Calculated properties

crystal	symmetry	functional	calculated electronic band gap [eV]
Bi2In4Se9	P2_1/m	HSE06+D3	1.75
Mg7Hg8SnSi16As32	I-4	r²SCANh	0.20
monoclinic ScOF	-	HSE06	6.41
BiScSe3	Pnma	r2SCAN	1.40
Sc15Ta16SbO64	C2	HSE06	3.74
La7Ag8ScO16	P-1	r²SCANh	3.88
ZrSe15O32	Cm	HSE06+D3	4.78
Te6O11Cl2	Cmcm	HSE06	4.14